Computed values

* vanadium tetraphosphide (VP4) in #12, (001) face, slab thickness = 14.6 Å: r2SCAN-L work function 5.31 eV
* Ta3Pd (100) surface in #65, slab thickness = 6.9 Å: HSE12s work function 4.10 eV
* CaLaPdAu (110) surface in #216, slab thickness = 12.7 Å: r2SCAN work function 2.71 eV
* SrCaGa2, (010) film, about 8 Å thick (on the ordered crystal's own axes): vdW-DF-C09 work function 2.03 eV
* Ir3Cu2 (10-11) surface in #166, slab thickness = 6.9 Å: r2SCAN work function 5.02 eV
* Y8IrZn2 (100) surface in #12, slab thickness = 8.4 Å: PBEsol work function 3.32 eV
* HfMoN in P4/nmm, (110) surface, 9.0 Å film: optB88-vdW work function 4.00 eV
* Sc2MnRh3 in Cmmm, (010) surface, 6.6 Å film: HSEsol work function 4.17 eV
* B31 rhodium germanide (001) surface, slab thickness = 12.9 Å: r2SCAN work function 4.65 eV
* TaMo2 (110) surface in #123, slab thickness = 6.7 Å: PBEsol work function 4.72 eV
* ScHfRuCo (110) surface in #216, slab thickness = 4.4 Å: PBEsol work function 3.96 eV
* HfWN in P3m1, (11-20) surface, 7.8 Å film: HSE12s+SOC work function 3.26 eV
* YRhAl4Ge2 in R-3m, (11-20) surface, 8.2 Å film: HSE06 work function 3.91 eV
* Mo3CrC4 (100) surface in #44, slab thickness = 4.3 Å: BLYP work function 3.74 eV
* GaGeSb (10-11) surface in #166, slab thickness = 14.5 Å: HSE12 work function 4.64 eV
* Au4Cu3 (100) surface in #139, slab thickness = 7.3 Å: r2SCAN work function 4.69 eV
* Ru2Rh3Pt4 (100) surface in #12, slab thickness = 10.9 Å: HSE06 work function 5.08 eV
* D019 MoIr3 (0001) surface, slab thickness = 4.4 Å: HSE06 work function 5.29 eV
* VPd6Cu5 (010) surface in #65, slab thickness = 5.8 Å: PBEsol work function 4.80 eV
* Y7Pt2Se2 (010) surface in #44, slab thickness = 22.6 Å: HSE06 work function 3.59 eV
* Rh3Zn2Sb (11-20) surface in #164, slab thickness = 8.7 Å: WC work function 4.61 eV
* Hf2GaN (11-20) surface in #166, slab thickness = 9.5 Å: r2SCAN+SOC work function 3.39 eV
* LaVN2 (10-10) surface in #152, slab thickness = 6.4 Å: HSE12s (remark: doubtful) work function 2.98 eV
* Rh2Ga5 in C2/c, (001) surface, 10.7 Å film: PBEsol work function 4.21 eV